First-principles data

the reaction HI* → H* + I* on Ru(0001) precovered with 1.9 (Cp) per nm² (1.59 nm² cell) was studied in rev-vdW-DF2, where its I-H distance in the transition state (breaking bond) equals 1.79 Å, its magnitude of the transition state's imaginary frequency (rigid slab) equals 480 cm-1, its net Bader charge on the adsorbate in the transition state equals -0.02 e and its zero-point correction to the forward barrier equals -0.03 eV.